SevenNet-l3i5 (machine-learned potential) gives Mg2CdSnSe4 [C2] an energy of formation of -0.8 eV per atom.